DFT results

We ran HSE06 on r²SCAN geometries on an O atom (bonded to 2 Ga and 1 Zn; 2.65 Å from the defect) at an O vacancy with one H 4.1 Å away (charge -1; as H on metal; the missing O was bonded to 2 Ga and 1 Zn; the metals nearest to the vacant site are Zn at 1.3 Å, Ga at 1.4 Å, Ga at 2.5 Å, Ga at 3.3 Å and Ga at 3.7 Å) in amorphous Ga-Zn oxide (Ga:Zn = 2:1) (remark: such values missed their lab check; a learned potential made the glass; metals trap two of the electrons; includes a lasting rearrangement of the glass) and found that its NQCC C_Q for ¹⁷O is 5.43 MHz.

We ran r2SCAN on an O atom (bonded to 1 In and 2 Ga; to 2 In and 2 Ga without the defect; 2.72 Å from the defect) at an O vacancy holding one H (charge -1; as H on metal; the missing O was bonded to 1 In, 1 Ga and 2 Zn; nearest metals Zn at 1.3 Å, Ga at 1.9 Å, Zn at 1.9 Å, In at 2.6 Å and Ga at 3.2 Å) in a-InGaZnO4 model prepared by cooling at 3 K/ps (remark: such values missed their lab check; a learned potential made the glass; it may ionize in a larger cell; metals trap two of the electrons, and in HSE06 such forms are almost never as stable as charge +1) and found that its NQCC C_Q for ¹⁷O is -5.15 MHz and its EFG asymmetry parameter η is 0.69.

When an O atom (bonded to 3 Ga; 2.58 Å from the defect) at interstitial H (charge -1; as H on metal; nearest metals Ga at 1.5 Å, Ga at 2.2 Å, Ga at 2.6 Å, Ga at 3.2 Å and Ga at 3.3 Å) in a-In-Ga-O (cation ratio In:Ga = 1:5) is calculated with r2SCAN (remark: such values missed their lab check; a learned potential made the glass; usually not the lowest form at this charge), the NQCC C_Q for ¹⁷O is -4.48 MHz and the EFG asymmetry parameter η is 0.69.

When an O atom (bonded to 2 In and 1 Zn; to 2 In and 2 Zn without the defect; 3.16 Å from the defect) at interstitial H (charge -1; as H on metal; nearest metals Zn at 1.7 Å, In at 1.9 Å, In at 2.8 Å, Zn at 2.8 Å and Zn at 2.9 Å) in a-In-Zn-O (cation ratio In:Zn = 1:5) is calculated with r2SCAN (remark: such values missed their lab check; a learned potential made the glass; usually not the lowest form at this charge), the NQCC C_Q for ¹⁷O is 2.27 MHz and the EFG asymmetry parameter η is 0.81.

We ran r²SCAN with semicore states on an O atom (bonded to 3 In at 2.09 to 2.21 Å) (the higher in coupling of 2 such) in amorphous In-Ga-Zn-O (In:Ga:Zn = 10:1:1) (defect-free quenched configuration #5) (remark: such values missed their lab check; a learned potential made the glass) and found that its NQCC C_Q for ¹⁷O is 4.71 MHz.

We ran LAK on r²SCAN geometries on an O atom (bonded to 2 In and 2 Zn at 1.95 to 2.25 Å) in amorphous In-Ga-Zn-O (In:Ga:Zn = 2:1:3) (defect-free quenched configuration #4) (remark: such values missed their lab check; a learned potential made the glass) and found that its NQCC C_Q for ¹⁷O is 1.47 MHz.

We ran HSE06 on r²SCAN geometries on an O atom (bonded to 1 In and 2 Ga; 3.68 Å from the defect) at interstitial H (charge +1; as a hydroxyl; nearest metals Ga at 2.4 Å, Ga at 2.5 Å, Ga at 3.2 Å, Ga at 3.2 Å and In at 3.5 Å) in amorphous In-Ga-Zn-O (In:Ga:Zn = 2:3:1) (remark: such values missed their lab check; a learned potential made the glass; includes a lasting rearrangement of the glass) and found that its NQCC C_Q for ¹⁷O is 4.57 MHz.

When an O atom (bonded to 1 Ga and 2 Zn; 3.11 Å from the defect) at an O vacancy with one H 4.0 Å away (charge -1; as H on metal; the missing O was bonded to 2 Ga and 2 Zn; the metals nearest to the vacant site are Ga at 1.3 Å, Zn at 1.8 Å, Zn at 2.1 Å, Zn at 3.2 Å and Zn at 3.4 Å) in a-Ga-Zn-O (cation ratio Ga:Zn = 1:1) is calculated with HSE06 on r²SCAN geometries (remark: such values missed their lab check; a learned potential made the glass; metals trap two of the electrons), the NQCC C_Q for ¹⁷O is 4.81 MHz.

We ran LAK on r²SCAN geometries on an O atom (bonded to 3 Ga at 1.83 to 1.92 Å) (the 3rd highest in coupling of 3 such) in a-Ga-Zn-O (cation ratio Ga:Zn = 5:1) (defect-free quenched configuration #6) (remark: such values missed their lab check; a learned potential made the glass) and found that its NQCC C_Q for ¹⁷O is 4.09 MHz.

We ran r²SCAN with semicore states on an O atom (bonded to 4 In at 2.09 to 2.30 Å) in amorphous In-Ga oxide (In:Ga = 2:1) (defect-free, quenched sample 6) (remark: such values missed their lab check; a learned potential made the glass) and found that its NQCC C_Q for ¹⁷O is 3.03 MHz.

When an O atom (bonded to 3 Ga; 2.88 Å from the defect) at an O vacancy holding one H (charge -1; as H on metal; the missing O was bonded to 3 Ga; nearest metals Ga at 1.9 Å, Ga at 2.0 Å, Ga at 2.2 Å, Ga at 3.0 Å and Ga at 3.2 Å) in amorphous Ga2O3 is calculated with LAK on r²SCAN geometries (remark: such values missed their lab check; a learned potential made the glass; metals trap two of the electrons), the NQCC C_Q for ¹⁷O is 5.00 MHz.

When an O atom (bonded to 1 In, 1 Ga and 1 Zn at 1.82 to 2.11 Å) in amorphous In-Ga-Zn oxide (In:Ga:Zn = 4:1:1) (defect-free, quenched sample 5) is calculated with LAK on r²SCAN geometries (remark: such values missed their lab check; a learned potential made the glass), the NQCC C_Q for ¹⁷O is 4.26 MHz.

When an O atom (bonded to 4 Zn; to 3 Zn without the defect; 3.15 Å from the defect) at an O vacancy holding one H (charge +1; as H on metal; the missing O was bonded to 2 Ga and 1 Zn; nearest metals Ga at 2.1 Å, Zn at 2.3 Å, Ga at 2.4 Å, Ga at 3.0 Å and Zn at 3.2 Å) in amorphous Ga-Zn oxide (Ga:Zn = 1:2) is calculated with HSE06 on r²SCAN geometries (remark: such values missed their lab check; a learned potential made the glass; includes a lasting rearrangement of the glass), the NQCC C_Q for ¹⁷O is 1.73 MHz.

We ran HSE06 on r²SCAN geometries on an O atom (bonded to 1 Ga and 3 Zn; 3.01 Å from the defect) at an O vacancy (charge +2; the missing O was bonded to 1 Ga and 3 Zn; nearest metals Zn at 2.2 Å, Zn at 2.3 Å, Zn at 2.3 Å, Ga at 2.7 Å and Zn at 3.2 Å) in amorphous In-Ga-Zn-O (In:Ga:Zn = 1:1:2) (remark: such values missed their lab check; a learned potential made the glass) and found that its NQCC C_Q for ¹⁷O is 2.36 MHz.

When an O atom (bonded to 2 In and 1 Ga; 3.66 Å from the defect) at an O vacancy holding two H (charge +2; as one H on metal and a hydroxyl; the missing O was bonded to 3 In and 1 Zn; nearest metals Zn at 1.9 Å, In at 2.1 Å, In at 2.2 Å, Ga at 3.7 Å and In at 3.8 Å) in amorphous In-Ga-Zn oxide (In:Ga:Zn = 2:1:2) is calculated with r2SCAN (remark: such values missed their lab check; a learned potential made the glass), the NQCC C_Q for ¹⁷O is 5.03 MHz and the EFG asymmetry parameter η is 0.43.

We ran LAK on r²SCAN geometries on an O atom (bonded to 2 In and 2 Zn at 1.94 to 2.40 Å) in amorphous In-Ga-Zn-O (In:Ga:Zn = 3:1:1) (defect-free quenched configuration #8) (remark: such values missed their lab check; a learned potential made the glass) and found that its NQCC C_Q for ¹⁷O is 2.71 MHz.

We ran r2SCAN on an O atom (bonded to 4 In; 3.80 Å from the defect) at interstitial H (charge +1; as a hydroxyl; nearest metals In at 2.6 Å, In at 2.6 Å, In at 2.9 Å, In at 3.4 Å and In at 3.5 Å) in a-In-Zn-O (cation ratio In:Zn = 2:1) (remark: such values missed their lab check; a learned potential made the glass) and found that its NQCC C_Q for ¹⁷O is -0.56 MHz and its EFG asymmetry parameter η is 0.36.

When an O atom (bonded to 4 In; 3.20 Å from the defect) at interstitial H (charge -1; as a hydroxyl; nearest metals In at 2.6 Å, In at 2.7 Å, In at 2.8 Å, In at 2.8 Å and In at 2.9 Å) in amorphous In2O3 is calculated with r2SCAN (remark: such values missed their lab check; a learned potential made the glass; metals trap two of the electrons, and in HSE06 such forms are almost never as stable as charge +1; includes a lasting rearrangement of the glass), the NQCC C_Q for ¹⁷O is 1.00 MHz and the EFG asymmetry parameter η is 0.80.

When an O atom (bonded to 3 In; 3.77 Å from the defect) at an O vacancy holding two H (charge 0; as two H on metals; the missing O was bonded to 3 In and 1 Ga; nearest metals In at 2.1 Å, Ga at 2.2 Å, In at 2.4 Å, In at 2.4 Å and Ga at 3.7 Å) in amorphous In-Ga-Zn-O (In:Ga:Zn = 3:2:1) is calculated with LAK on r²SCAN geometries (remark: such values missed their lab check; a learned potential made the glass), the NQCC C_Q for ¹⁷O is 2.30 MHz.

When an O atom (of a hydroxyl; neighbours Zn at 1.91 Å (which has 3 O), Zn at 1.96 Å (4 O); H at 1.000 Å; 1.0 Å from the defect) at interstitial H (charge -1; as a hydroxyl; nearest metals Zn at 2.4 Å, Zn at 2.4 Å, Zn at 2.5 Å, In at 2.5 Å and In at 3.1 Å) in a-In-Zn-O (cation ratio In:Zn = 5:1) is calculated with HSE06 on r²SCAN geometries (remark: such values missed their lab check; a learned potential made the glass; metals trap two of the electrons, and in HSE06 such forms are almost never as stable as charge +1; includes a lasting rearrangement of the glass), the NQCC C_Q for ¹⁷O is 5.30 MHz and the EFG asymmetry parameter η is 0.72.

When an O atom (bonded to 4 Zn; 3.82 Å from the defect) at an O vacancy with one H 2.5 Å away (charge -1; as H on metal; the missing O was bonded to 1 In and 3 Zn; the metals nearest to the vacant site are In at 1.6 Å, Zn at 1.8 Å, Zn at 1.8 Å, Zn at 2.1 Å and In at 3.4 Å) in a-In-Zn-O (cation ratio In:Zn = 1:2) is calculated with LAK on r²SCAN geometries (remark: such values missed their lab check; a learned potential made the glass; it may ionize in a larger cell; metals trap two of the electrons, and in HSE06 such forms are almost never as stable as charge +1), the NQCC C_Q for ¹⁷O is 2.60 MHz.

When an O atom (bonded to 1 Ga and 3 Zn at 1.88 to 2.23 Å) in amorphous In-Ga-Zn-O (In:Ga:Zn = 1:3:2) (defect-free quenched configuration #6) is calculated with r²SCAN with semicore states (remark: such values missed their lab check; a learned potential made the glass), the NQCC C_Q for ¹⁷O is 3.65 MHz.

When an O atom (bonded to 1 In and 2 Zn at 1.90 to 2.00 Å) in amorphous In-Ga-Zn-O (In:Ga:Zn = 5:1:3) (defect-free quenched configuration #6) is calculated with r²SCAN with semicore states (remark: such values missed their lab check; a learned potential made the glass), the NQCC C_Q for ¹⁷O is 4.10 MHz.

We ran HSE06 on r²SCAN geometries on an O atom (bonded to 2 Ga and 2 Zn; to 1 Ga and 2 Zn without the defect; 3.23 Å from the defect) at an O vacancy (charge 0; the missing O was bonded to 1 Ga and 2 Zn; nearest metals Zn at 1.3 Å, Ga at 1.6 Å, Ga at 2.8 Å, Zn at 2.9 Å and Zn at 3.4 Å) in amorphous In-Ga-Zn-O (In:Ga:Zn = 1:3:6) (remark: such values missed their lab check; a learned potential made the glass) and found that its NQCC C_Q for ¹⁷O is 2.73 MHz.

We ran HSE06 on r²SCAN geometries on an O atom (bonded to 3 In and 1 Zn; 2.65 Å from the defect) at an O vacancy holding one H (charge -1; as H on metal; the missing O was bonded to 1 Ga and 2 Zn; nearest metals Zn at 1.6 Å, Ga at 1.6 Å, Zn at 2.6 Å, Zn at 2.7 Å and Zn at 3.4 Å) in amorphous In-Ga-Zn-O (In:Ga:Zn = 2:1:1) (remark: such values missed their lab check; a learned potential made the glass; it may ionize in a larger cell; metals trap two of the electrons, and in HSE06 such forms are almost never as stable as charge +1) and found that its NQCC C_Q for ¹⁷O is 4.08 MHz.